Q: What does DFT (r2SCAN) give for CCaFSc [R-3m, no. 166]?
A: The cell volume per atom is 17 A^3/atom.